Relaxed structures from a DFT study of these cases:
- a 2-atom Au cluster on β-Si3N4(10-10) with 4.5 NH2 and 4.5 NH per nm²
- a single Au adatom on β-Si3N4(10-10) with 4.5 NH2 and 4.5 NH per nm²
- a 3-atom Au cluster on β-Si3N4(10-10) with 4.5 NH2 and 4.5 NH per nm²
- a 4-atom Au cluster on β-Si3N4(10-10) with 4.5 NH2 and 4.5 NH per nm²
- a 5-atom Au cluster on β-Si3N4(10-10) with 4.5 NH2 and 4.5 NH per nm²
- a 6-atom Au cluster on β-Si3N4(10-10) with 4.5 NH2 and 4.5 NH per nm²

They can include metastable forms and reference structures, such as a clean host or a free molecule. Learned potentials proposed many of the starting structures, and made any amorphous part.

A slab (Au4H30N54Si36), relaxed in r2SCAN+rVV10 with the first 48 atoms held:
124
Lattice="11.5584 0 0 -1.5723 11.451 0 0 0 27.6" pbc="T T F"
H 10.956 0.417 2
H 8.768 2.326 2
H 6.58 4.234 2
H 4.391 6.142 2
H 2.203 8.051 2
H 0.014 9.96 2
H 4.838 0.961 3.159
H 2.649 2.87 3.159
H 0.461 4.778 3.159
H 9.831 6.686 3.159
H 7.642 8.595 3.159
H 5.454 10.504 3.159
Si 10.872 0.317 3.477
Si 8.683 2.225 3.477
Si 6.495 4.134 3.477
Si 4.306 6.042 3.477
Si 2.118 7.951 3.477
Si -0.071 9.859 3.477
N 5.232 0.477 3.956
N 9.247 0.663 3.975
N 3.044 2.386 3.956
N 7.058 2.571 3.975
N 0.855 4.294 3.956
N 4.87 4.48 3.975
N 10.225 6.203 3.956
N 2.681 6.388 3.975
N 8.037 8.111 3.956
N 0.493 8.297 3.975
N 5.848 10.02 3.956
N 9.863 10.205 3.975
N 0.355 1.511 4.179
N 9.725 3.42 4.179
N 7.536 5.328 4.179
N 5.348 7.237 4.179
N 3.159 9.145 4.179
N 0.971 11.054 4.179
Si 1.998 1.186 4.629
Si -0.19 3.095 4.629
Si 9.18 5.004 4.629
Si 6.991 6.912 4.629
Si 4.803 8.82 4.629
Si 2.614 10.729 4.629
Si 6.138 1.516 4.997
Si 3.95 3.425 4.997
Si 1.761 5.333 4.997
Si -0.427 7.242 4.997
Si 8.943 9.15 4.997
Si 6.754 11.059 4.997
N 7.256 0.602 5.948
N 0.689 6.323 5.946
N 10.063 8.233 5.931
N 7.861 10.14 5.94
N 5.07 2.516 5.959
N 2.888 4.416 5.959
N 9.295 5.083 6.344
N 7.101 7.006 6.35
N 2.102 1.273 6.366
N -0.084 3.17 6.358
N 4.915 8.922 6.355
N 2.722 10.824 6.366
Si 3.236 0.371 7.326
Si 1.05 2.276 7.324
Si 10.425 4.184 7.306
Si 8.247 6.097 7.281
Si 6.051 8.018 7.3
Si 3.856 9.916 7.317
Si 10.199 8.373 7.648
Si 7.389 0.735 7.672
Si 5.205 2.658 7.691
Si 3.015 4.557 7.692
Si 0.811 6.458 7.673
Si 8.003 10.279 7.659
N 2.453 6.136 8.144
N 0.276 8.051 8.141
N 9.658 9.971 8.062
N 9.029 0.404 8.163
N 6.846 2.311 8.154
N 4.667 4.244 8.22
N 9.159 7.167 8.237
N 4.161 1.446 8.281
N 1.971 3.346 8.291
N 7.351 5.062 8.344
N -0.226 5.253 8.273
N 6.963 9.078 8.289
N 4.78 10.977 8.293
N 0.158 1.259 8.434
N 9.529 3.163 8.389
N 5.135 6.998 8.363
N 2.969 8.897 8.416
N 0.775 10.803 8.438
Si 7.891 3.501 8.836
Si 5.748 5.462 8.839
Si 3.503 7.305 8.846
Si -0.881 11.114 8.84
Si 10.069 1.594 8.866
Si 1.324 9.211 8.876
H 9.263 6.915 9.216
H 7.204 8.711 9.209
H 5.031 10.599 9.195
H 4.099 1.321 9.281
H 1.738 3.376 9.276
H -0.265 5.124 9.284
N 3.403 6.985 10.546
N 9.974 1.398 10.584
N 7.642 3.409 10.55
N 5.875 5.597 10.611
N 1.14 9.047 10.582
N -1.143 10.802 10.588
H 7.555 2.479 10.929
H 2.511 6.64 10.883
H 0.617 8.252 10.933
H 11.487 0.14 11.004
H 9.198 0.886 10.975
H 6.208 4.715 11.006
H 4.975 5.881 11.003
Au 9.27 8.953 11.05
H 8.309 3.933 11.112
Au 7.507 6.992 11.075
H -0.259 10.605 11.055
H 10.193 2.208 11.152
H 3.765 7.677 11.188
H 1.935 9.23 11.176
Au 10.062 6.478 11.541
Au 0.358 4.75 11.664

A slab (Au4H30N54Si36), relaxed in r2SCAN+rVV10 with the first 48 atoms held:
124
Lattice="11.5584 0 0 -1.5723 11.451 0 0 0 27.6" pbc="T T F"
H 10.956 0.417 2
H 8.768 2.326 2
H 6.58 4.234 2
H 4.391 6.142 2
H 2.203 8.051 2
H 0.014 9.96 2
H 4.838 0.961 3.159
H 2.649 2.87 3.159
H 0.461 4.778 3.159
H 9.831 6.686 3.159
H 7.642 8.595 3.159
H 5.454 10.504 3.159
Si 10.872 0.317 3.477
Si 8.683 2.225 3.477
Si 6.495 4.134 3.477
Si 4.306 6.042 3.477
Si 2.118 7.951 3.477
Si -0.071 9.859 3.477
N 5.232 0.477 3.956
N 9.247 0.663 3.975
N 3.044 2.386 3.956
N 7.058 2.571 3.975
N 0.855 4.294 3.956
N 4.87 4.48 3.975
N 10.225 6.203 3.956
N 2.681 6.388 3.975
N 8.037 8.111 3.956
N 0.493 8.297 3.975
N 5.848 10.02 3.956
N 9.863 10.205 3.975
N 0.355 1.511 4.179
N 9.725 3.42 4.179
N 7.536 5.328 4.179
N 5.348 7.237 4.179
N 3.159 9.145 4.179
N 0.971 11.054 4.179
Si 1.998 1.186 4.629
Si -0.19 3.095 4.629
Si 9.18 5.004 4.629
Si 6.991 6.912 4.629
Si 4.803 8.82 4.629
Si 2.614 10.729 4.629
Si 6.138 1.516 4.997
Si 3.95 3.425 4.997
Si 1.761 5.333 4.997
Si -0.427 7.242 4.997
Si 8.943 9.15 4.997
Si 6.754 11.059 4.997
N 2.879 4.419 5.947
N 0.688 6.312 5.937
N 10.06 8.233 5.931
N 7.872 10.14 5.946
N 7.255 0.61 5.96
N 5.076 2.518 5.96
N 9.289 5.092 6.349
N 7.085 7.005 6.344
N 2.112 1.266 6.366
N -0.059 3.196 6.357
N 4.895 8.905 6.359
N 2.72 10.81 6.368
Si 3.24 0.363 7.328
Si 1.056 2.278 7.317
Si 10.436 4.197 7.302
Si 8.232 6.108 7.281
Si 6.04 8.005 7.305
Si 3.852 9.908 7.325
Si 10.192 8.375 7.649
Si 7.388 0.74 7.694
Si 5.206 2.651 7.694
Si 3.008 4.557 7.67
Si 0.821 6.463 7.655
Si 8.001 10.267 7.672
N 9.03 0.397 8.148
N 2.46 6.14 8.146
N 0.292 8.06 8.059
N 9.651 9.95 8.143
N 6.851 2.33 8.225
N 4.64 4.23 8.163
N 9.145 7.177 8.233
N 4.165 1.434 8.305
N 1.982 3.342 8.283
N 7.322 5.084 8.344
N -0.215 5.265 8.273
N 6.951 9.072 8.272
N 4.763 10.985 8.309
N 0.165 1.262 8.416
N 9.542 3.154 8.362
N 5.146 6.986 8.392
N 2.96 8.892 8.436
N 0.776 10.798 8.44
Si 10.071 1.58 8.846
Si 7.933 3.553 8.84
Si 5.702 5.41 8.842
Si 1.304 9.202 8.841
Si 3.513 7.305 8.861
Si -0.879 11.127 8.876
H 4.447 1.034 9.189
H 2.15 3.033 9.229
H 8.971 7.157 9.234
H 5.017 10.613 9.219
H -0.444 5.293 9.262
H 6.921 8.935 9.282
N 9.785 1.429 10.549
N 8.067 3.678 10.611
N 5.671 5.147 10.555
N 3.339 7.154 10.576
N 1.046 8.885 10.589
N -1.008 10.907 10.581
H 9.537 0.502 10.878
H 9.816 10.301 10.932
H 8.5 2.828 10.983
H 7.152 3.859 11.027
H 4.755 5.01 10.956
H 2.878 6.342 10.958
H 1.902 8.501 10.999
Au 9.22 5.491 11.078
H 6.162 5.852 11.1
Au -0.631 7.5 11.052
H 0.73 9.729 11.063
H 0.681 0.252 11.189
H 10.453 1.847 11.184
H 4.114 7.447 11.159
Au 8.367 7.958 11.535
Au 6.429 9.594 11.65

A slab (Au4H30N54Si36), relaxed in r2SCAN+rVV10 with the first 48 atoms held:
124
Lattice="11.5584 0 0 -1.5723 11.451 0 0 0 27.6" pbc="T T F"
H 10.956 0.417 2
H 8.768 2.326 2
H 6.58 4.234 2
H 4.391 6.142 2
H 2.203 8.051 2
H 0.014 9.96 2
H 4.838 0.961 3.159
H 2.649 2.87 3.159
H 0.461 4.778 3.159
H 9.831 6.686 3.159
H 7.642 8.595 3.159
H 5.454 10.504 3.159
Si 10.872 0.317 3.477
Si 8.683 2.225 3.477
Si 6.495 4.134 3.477
Si 4.306 6.042 3.477
Si 2.118 7.951 3.477
Si -0.071 9.859 3.477
N 5.232 0.477 3.956
N 9.247 0.663 3.975
N 3.044 2.386 3.956
N 7.058 2.571 3.975
N 0.855 4.294 3.956
N 4.87 4.48 3.975
N 10.225 6.203 3.956
N 2.681 6.388 3.975
N 8.037 8.111 3.956
N 0.493 8.297 3.975
N 5.848 10.02 3.956
N 9.863 10.205 3.975
N 0.355 1.511 4.179
N 9.725 3.42 4.179
N 7.536 5.328 4.179
N 5.348 7.237 4.179
N 3.159 9.145 4.179
N 0.971 11.054 4.179
Si 1.998 1.186 4.629
Si -0.19 3.095 4.629
Si 9.18 5.004 4.629
Si 6.991 6.912 4.629
Si 4.803 8.82 4.629
Si 2.614 10.729 4.629
Si 6.138 1.516 4.997
Si 3.95 3.425 4.997
Si 1.761 5.333 4.997
Si -0.427 7.242 4.997
Si 8.943 9.15 4.997
Si 6.754 11.059 4.997
N 5.066 2.509 5.933
N 2.872 4.404 5.931
N 0.685 6.32 5.935
N 7.261 0.601 5.951
N 10.055 8.234 5.951
N 7.873 10.153 5.962
N -0.093 3.181 6.348
N 2.126 1.292 6.359
N 9.271 5.096 6.352
N 7.089 6.996 6.367
N 4.908 8.893 6.367
N 2.735 10.815 6.368
Si 3.215 0.348 7.305
Si 1.045 2.284 7.301
Si 10.407 4.189 7.294
Si 8.22 6.087 7.32
Si 6.032 7.985 7.332
Si 3.846 9.88 7.318
Si 5.202 2.657 7.647
Si 3.002 4.548 7.646
Si 7.413 0.743 7.673
Si 0.812 6.446 7.659
Si 10.186 8.361 7.681
Si 8.007 10.284 7.698
N 6.828 2.314 8.113
N 4.644 4.223 8.098
N 2.472 6.136 8.079
N 0.271 8.022 8.134
N 9.033 0.416 8.223
N 9.639 9.936 8.184
N 0.144 1.249 8.35
N 4.265 1.335 8.319
N 1.998 3.321 8.258
N -0.235 5.25 8.257
N 9.126 7.164 8.3
N 6.931 9.085 8.3
N 4.761 10.987 8.299
N 9.487 3.171 8.352
N 7.323 5.073 8.418
N 5.136 6.972 8.441
N 2.946 8.883 8.426
N 0.749 10.776 8.362
H 5.005 0.649 8.587
Si 7.865 3.484 8.849
Si 10.105 1.648 8.868
Si 5.675 5.376 8.872
Si 3.475 7.293 8.859
Si 1.284 9.212 8.864
Si -0.877 11.146 8.868
H 9.354 6.812 9.221
H 7.159 8.736 9.221
H 5.057 10.592 9.182
H 1.848 3.294 9.266
H -0.169 5.032 9.257
Au 3.728 1.822 10.38
N 7.731 3.15 10.534
N 1.007 9.068 10.546
N 10.183 1.78 10.627
N 5.402 5.157 10.556
N 3.208 7.043 10.601
N -1.071 11.148 10.581
H 6.809 2.894 10.864
H 4.883 4.334 10.859
H 1.104 0.39 11.029
H 10.628 0.953 11.031
H 9.254 1.942 11.014
H 3.995 6.493 10.965
H 0.877 8.147 10.952
H -0.862 10.25 11
Au -0.123 3.57 11.134
Au 1.525 5.546 11.131
H 3.119 7.905 11.127
H 8.169 3.792 11.184
H 6.119 5.393 11.225
H 1.406 9.727 11.2
Au 2.421 3.126 12.062

A slab (Au4H30N54Si36), relaxed in PBEsol with the first 48 atoms held:
124
Lattice="11.5584 0 0 -1.5723 11.451 0 0 0 27.6" pbc="T T F"
H 10.956 0.417 2
H 8.768 2.326 2
H 6.58 4.234 2
H 4.391 6.142 2
H 2.203 8.051 2
H 0.014 9.96 2
H 4.838 0.961 3.159
H 2.649 2.87 3.159
H 0.461 4.778 3.159
H 9.831 6.686 3.159
H 7.642 8.595 3.159
H 5.454 10.504 3.159
Si 10.872 0.317 3.477
Si 8.683 2.225 3.477
Si 6.495 4.134 3.477
Si 4.306 6.042 3.477
Si 2.118 7.951 3.477
Si -0.071 9.859 3.477
N 5.232 0.477 3.956
N 9.247 0.663 3.975
N 3.044 2.386 3.956
N 7.058 2.571 3.975
N 0.855 4.294 3.956
N 4.87 4.48 3.975
N 10.225 6.203 3.956
N 2.681 6.388 3.975
N 8.037 8.111 3.956
N 0.493 8.297 3.975
N 5.848 10.02 3.956
N 9.863 10.205 3.975
N 0.355 1.511 4.179
N 9.725 3.42 4.179
N 7.536 5.328 4.179
N 5.348 7.237 4.179
N 3.159 9.145 4.179
N 0.971 11.054 4.179
Si 1.998 1.186 4.629
Si -0.19 3.095 4.629
Si 9.18 5.004 4.629
Si 6.991 6.912 4.629
Si 4.803 8.82 4.629
Si 2.614 10.729 4.629
Si 6.138 1.516 4.997
Si 3.95 3.425 4.997
Si 1.761 5.333 4.997
Si -0.427 7.242 4.997
Si 8.943 9.15 4.997
Si 6.754 11.059 4.997
N 10.064 8.233 5.937
N 7.861 10.142 5.947
N 7.26 0.608 5.954
N 5.071 2.518 5.966
N 2.888 4.416 5.966
N 0.689 6.324 5.954
N 9.307 5.088 6.35
N 2.11 1.274 6.371
N -0.076 3.173 6.363
N 7.11 7.012 6.355
N 4.921 8.927 6.361
N 2.729 10.825 6.372
Si 3.246 0.378 7.338
Si 1.062 2.283 7.334
Si 10.439 4.194 7.319
Si 8.261 6.107 7.291
Si 6.063 8.029 7.311
Si 3.866 9.925 7.331
Si 7.394 0.741 7.684
Si 5.212 2.667 7.702
Si 3.026 4.566 7.703
Si 0.819 6.466 7.686
Si 10.208 8.381 7.658
Si 8.008 10.285 7.67
N 9.668 9.982 8.06
N 9.036 0.411 8.183
N 6.853 2.318 8.173
N 4.678 4.255 8.238
N 2.463 6.146 8.161
N 0.287 8.062 8.155
N 4.177 1.446 8.303
N 1.984 3.352 8.308
N -0.218 5.261 8.302
N 9.166 7.176 8.264
N 6.967 9.086 8.323
N 4.792 10.979 8.328
N 9.542 3.174 8.414
N 7.366 5.07 8.359
N 5.147 7.011 8.382
N 2.983 8.911 8.449
N 0.175 1.27 8.463
N 0.789 10.816 8.469
Si 10.081 1.602 8.89
Si 7.9 3.508 8.861
Si 5.765 5.475 8.861
Si 3.514 7.314 8.874
Si 1.334 9.219 8.908
Si -0.874 11.115 8.862
H 5.178 10.497 9.142
H 9.315 6.889 9.242
H 7.284 8.658 9.209
H 4.215 1.229 9.297
H 1.81 3.319 9.314
H -0.223 5.104 9.324
N 10.009 1.405 10.621
N 7.638 3.429 10.581
N 5.894 5.626 10.638
N 3.423 6.98 10.581
N 1.132 9.055 10.618
N -1.168 10.787 10.61
H 2.523 6.612 10.909
H 11.428 0.142 10.998
H 9.201 0.926 11.014
H 7.546 2.49 10.966
H 6.219 4.725 11.032
H 4.972 5.935 11.005
H 0.57 8.265 10.957
H 8.311 3.967 11.14
Au 7.52 6.989 11.078
Au 9.284 8.952 11.051
H -0.271 10.607 11.088
H 10.24 2.238 11.173
H 3.756 7.699 11.225
H 1.93 9.222 11.226
Au 10.057 6.496 11.575
Au 0.352 4.779 11.735

A slab (Au4H30N54Si36), relaxed in rev-vdW-DF2 with the first 48 atoms held:
124
Lattice="11.5584 0 0 -1.5723 11.451 0 0 0 27.6" pbc="T T F"
H 10.956 0.417 2
H 8.768 2.326 2
H 6.58 4.234 2
H 4.391 6.142 2
H 2.203 8.051 2
H 0.014 9.96 2
H 4.838 0.961 3.159
H 2.649 2.87 3.159
H 0.461 4.778 3.159
H 9.831 6.686 3.159
H 7.642 8.595 3.159
H 5.454 10.504 3.159
Si 10.872 0.317 3.477
Si 8.683 2.225 3.477
Si 6.495 4.134 3.477
Si 4.306 6.042 3.477
Si 2.118 7.951 3.477
Si -0.071 9.859 3.477
N 5.232 0.477 3.956
N 9.247 0.663 3.975
N 3.044 2.386 3.956
N 7.058 2.571 3.975
N 0.855 4.294 3.956
N 4.87 4.48 3.975
N 10.225 6.203 3.956
N 2.681 6.388 3.975
N 8.037 8.111 3.956
N 0.493 8.297 3.975
N 5.848 10.02 3.956
N 9.863 10.205 3.975
N 0.355 1.511 4.179
N 9.725 3.42 4.179
N 7.536 5.328 4.179
N 5.348 7.237 4.179
N 3.159 9.145 4.179
N 0.971 11.054 4.179
Si 1.998 1.186 4.629
Si -0.19 3.095 4.629
Si 9.18 5.004 4.629
Si 6.991 6.912 4.629
Si 4.803 8.82 4.629
Si 2.614 10.729 4.629
Si 6.138 1.516 4.997
Si 3.95 3.425 4.997
Si 1.761 5.333 4.997
Si -0.427 7.242 4.997
Si 8.943 9.15 4.997
Si 6.754 11.059 4.997
N 10.064 8.234 5.943
N 7.257 0.603 5.958
N 5.071 2.516 5.968
N 2.889 4.416 5.969
N 0.69 6.325 5.957
N 7.863 10.142 5.952
N 2.102 1.273 6.376
N -0.084 3.171 6.368
N 9.297 5.085 6.355
N 7.101 7.006 6.36
N 4.915 8.922 6.365
N 2.723 10.825 6.376
Si 3.244 0.38 7.345
Si 1.058 2.286 7.343
Si 10.434 4.195 7.327
Si 8.256 6.108 7.304
Si 6.059 8.028 7.32
Si 3.864 9.925 7.337
Si 7.401 0.748 7.689
Si 5.215 2.671 7.707
Si 3.027 4.569 7.709
Si 0.823 6.473 7.691
Si 10.211 8.387 7.668
Si 8.015 10.292 7.678
N 9.675 9.99 8.085
N 9.044 0.422 8.185
N 6.86 2.328 8.169
N 4.681 4.259 8.241
N 2.469 6.153 8.164
N 0.293 8.07 8.166
N 4.17 1.456 8.308
N 1.98 3.357 8.318
N -0.215 5.264 8.303
N 9.169 7.18 8.269
N 6.972 9.09 8.318
N 4.79 10.989 8.321
N 9.546 3.185 8.44
N 7.369 5.082 8.395
N 5.152 7.018 8.413
N 0.175 1.279 8.483
N 2.988 8.918 8.468
N 0.792 10.824 8.487
Si 10.081 1.609 8.912
Si 7.901 3.513 8.882
Si 5.759 5.474 8.887
Si 3.514 7.319 8.894
Si 1.338 9.226 8.925
Si -0.868 11.128 8.888
H 7.206 8.723 9.249
H 5.035 10.61 9.234
H 4.098 1.335 9.316
H 1.748 3.382 9.312
H -0.25 5.127 9.322
H 9.259 6.935 9.261
N 9.979 1.399 10.64
N 7.622 3.393 10.601
N 3.397 6.979 10.599
N 1.144 9.057 10.639
N -1.143 10.812 10.646
N 5.861 5.591 10.673
H 2.501 6.607 10.925
H 9.189 0.885 11.024
H 7.517 2.447 10.963
H 4.944 5.883 11.048
H 0.602 8.263 10.989
H 11.47 0.16 11.051
H 6.183 4.693 11.067
Au 9.266 8.968 11.134
H -0.249 10.627 11.121
H 10.199 2.214 11.217
H 8.286 3.908 11.188
Au 7.487 6.994 11.164
H 1.941 9.24 11.244
H 3.737 7.681 11.257
Au 10.063 6.471 11.637
Au 0.372 4.716 11.762

A slab (Au4H30N54Si36), relaxed in PBEsol with the first 48 atoms held:
124
Lattice="11.5584 0 0 -1.5723 11.451 0 0 0 27.6" pbc="T T F"
H 10.956 0.417 2
H 8.768 2.326 2
H 6.58 4.234 2
H 4.391 6.142 2
H 2.203 8.051 2
H 0.014 9.96 2
H 4.838 0.961 3.159
H 2.649 2.87 3.159
H 0.461 4.778 3.159
H 9.831 6.686 3.159
H 7.642 8.595 3.159
H 5.454 10.504 3.159
Si 10.872 0.317 3.477
Si 8.683 2.225 3.477
Si 6.495 4.134 3.477
Si 4.306 6.042 3.477
Si 2.118 7.951 3.477
Si -0.071 9.859 3.477
N 5.232 0.477 3.956
N 9.247 0.663 3.975
N 3.044 2.386 3.956
N 7.058 2.571 3.975
N 0.855 4.294 3.956
N 4.87 4.48 3.975
N 10.225 6.203 3.956
N 2.681 6.388 3.975
N 8.037 8.111 3.956
N 0.493 8.297 3.975
N 5.848 10.02 3.956
N 9.863 10.205 3.975
N 0.355 1.511 4.179
N 9.725 3.42 4.179
N 7.536 5.328 4.179
N 5.348 7.237 4.179
N 3.159 9.145 4.179
N 0.971 11.054 4.179
Si 1.998 1.186 4.629
Si -0.19 3.095 4.629
Si 9.18 5.004 4.629
Si 6.991 6.912 4.629
Si 4.803 8.82 4.629
Si 2.614 10.729 4.629
Si 6.138 1.516 4.997
Si 3.95 3.425 4.997
Si 1.761 5.333 4.997
Si -0.427 7.242 4.997
Si 8.943 9.15 4.997
Si 6.754 11.059 4.997
N 5.069 2.511 5.941
N 2.874 4.406 5.937
N 0.686 6.322 5.942
N 7.267 0.606 5.957
N 10.06 8.24 5.957
N 7.878 10.159 5.97
N 2.136 1.292 6.364
N -0.082 3.186 6.352
N 9.279 5.1 6.356
N 7.097 6.998 6.373
N 4.917 8.895 6.374
N 2.744 10.817 6.374
Si 3.23 0.357 7.321
Si 1.06 2.292 7.31
Si 10.423 4.199 7.304
Si 8.234 6.096 7.333
Si 6.046 7.994 7.346
Si 3.858 9.885 7.329
Si 7.431 0.755 7.682
Si 5.212 2.661 7.663
Si 3.015 4.555 7.658
Si 0.823 6.452 7.671
Si 10.197 8.37 7.693
Si 8.017 10.291 7.713
N 6.845 2.326 8.126
N 4.662 4.235 8.108
N 2.486 6.148 8.082
N 0.283 8.033 8.149
N 9.049 0.427 8.243
N 9.65 9.945 8.204
N 4.3 1.323 8.345
N 2.016 3.322 8.277
N -0.229 5.26 8.284
N 9.134 7.174 8.329
N 6.941 9.091 8.334
N 4.774 10.996 8.32
N 0.16 1.257 8.366
N 9.502 3.183 8.368
N 7.343 5.086 8.449
N 0.765 10.787 8.389
N 5.152 6.984 8.468
N 2.964 8.896 8.456
H 5.07 0.618 8.577
Si 10.126 1.663 8.894
Si 7.881 3.492 8.877
Si 5.691 5.384 8.9
Si 3.486 7.299 8.884
Si 1.297 9.22 8.895
Si -0.863 11.155 8.897
H 9.456 6.748 9.201
H 7.256 8.664 9.208
H 5.124 10.558 9.175
H 1.905 3.258 9.303
H -0.11 4.993 9.285
Au 3.787 1.825 10.375
N 7.758 3.143 10.567
N 5.394 5.159 10.587
N 3.21 7.018 10.629
N 1.012 9.073 10.584
N -1.058 11.172 10.619
N 10.218 1.813 10.659
H 6.83 2.861 10.894
H 4.857 4.319 10.862
H 1.146 0.421 11.046
H 9.27 1.993 11.032
H 4.024 6.454 10.966
H 0.897 8.132 10.982
H -0.821 10.262 11.028
H 10.671 0.966 11.056
Au -0.101 3.585 11.14
Au 1.544 5.566 11.138
H 8.186 3.804 11.221
H 3.133 7.888 11.165
H 1.445 9.728 11.237
H 6.122 5.367 11.269
Au 2.445 3.15 12.009

A slab (Au4H30N54Si36), relaxed in rev-vdW-DF2 with the first 48 atoms held:
124
Lattice="11.5584 0 0 -1.5723 11.451 0 0 0 27.6" pbc="T T F"
H 10.956 0.417 2
H 8.768 2.326 2
H 6.58 4.234 2
H 4.391 6.142 2
H 2.203 8.051 2
H 0.014 9.96 2
H 4.838 0.961 3.159
H 2.649 2.87 3.159
H 0.461 4.778 3.159
H 9.831 6.686 3.159
H 7.642 8.595 3.159
H 5.454 10.504 3.159
Si 10.872 0.317 3.477
Si 8.683 2.225 3.477
Si 6.495 4.134 3.477
Si 4.306 6.042 3.477
Si 2.118 7.951 3.477
Si -0.071 9.859 3.477
N 5.232 0.477 3.956
N 9.247 0.663 3.975
N 3.044 2.386 3.956
N 7.058 2.571 3.975
N 0.855 4.294 3.956
N 4.87 4.48 3.975
N 10.225 6.203 3.956
N 2.681 6.388 3.975
N 8.037 8.111 3.956
N 0.493 8.297 3.975
N 5.848 10.02 3.956
N 9.863 10.205 3.975
N 0.355 1.511 4.179
N 9.725 3.42 4.179
N 7.536 5.328 4.179
N 5.348 7.237 4.179
N 3.159 9.145 4.179
N 0.971 11.054 4.179
Si 1.998 1.186 4.629
Si -0.19 3.095 4.629
Si 9.18 5.004 4.629
Si 6.991 6.912 4.629
Si 4.803 8.82 4.629
Si 2.614 10.729 4.629
Si 6.138 1.516 4.997
Si 3.95 3.425 4.997
Si 1.761 5.333 4.997
Si -0.427 7.242 4.997
Si 8.943 9.15 4.997
Si 6.754 11.059 4.997
N 5.066 2.509 5.945
N 2.874 4.407 5.943
N 0.686 6.321 5.947
N 7.263 0.601 5.962
N 10.057 8.236 5.962
N 7.876 10.156 5.972
N 2.128 1.292 6.37
N -0.09 3.18 6.358
N 9.275 5.095 6.362
N 7.093 6.995 6.376
N 4.911 8.892 6.377
N 2.737 10.816 6.378
Si 3.225 0.358 7.328
Si 1.056 2.293 7.322
Si 10.419 4.198 7.316
Si 8.232 6.095 7.34
Si 3.856 9.887 7.336
Si 6.044 7.993 7.351
Si 7.428 0.755 7.691
Si 5.215 2.671 7.667
Si 3.016 4.563 7.667
Si 0.828 6.458 7.679
Si 10.201 8.374 7.699
Si 8.021 10.297 7.716
N 6.847 2.332 8.13
N 4.664 4.243 8.12
N 2.491 6.156 8.105
N 9.051 0.432 8.245
N 0.29 8.04 8.155
N 9.657 9.954 8.204
N 2.014 3.329 8.286
N -0.218 5.256 8.289
N 9.14 7.174 8.327
N 6.943 9.097 8.326
N 4.773 10.995 8.327
N 0.165 1.268 8.401
N 4.28 1.346 8.354
N 9.506 3.189 8.401
N 0.769 10.794 8.413
N 7.346 5.092 8.469
N 5.159 6.991 8.491
N 2.968 8.903 8.476
H 5.028 0.651 8.619
Si 10.121 1.661 8.919
Si 7.879 3.496 8.896
Si 5.694 5.389 8.921
Si 3.495 7.309 8.91
Si 1.3 9.225 8.913
Si -0.862 11.158 8.919
H 5.066 10.591 9.218
H 1.87 3.291 9.304
H -0.148 5.03 9.295
H 9.359 6.822 9.259
H 7.167 8.751 9.259
Au 3.766 1.807 10.447
N 7.726 3.138 10.586
N 5.409 5.157 10.612
N 1.013 9.065 10.602
N -1.073 11.135 10.64
N 10.184 1.777 10.69
N 3.232 7.051 10.663
H 6.796 2.854 10.901
H 4.884 4.321 10.904
H 4.032 6.495 11.019
H 0.884 8.13 11.002
H -0.867 10.216 11.04
H 1.117 0.366 11.105
H 10.626 0.934 11.093
H 9.239 1.942 11.065
Au -0.123 3.574 11.221
Au 1.538 5.563 11.223
H 3.148 7.924 11.191
H 8.146 3.785 11.255
H 6.135 5.378 11.29
H 1.43 9.719 11.263
Au 2.447 3.109 12.156
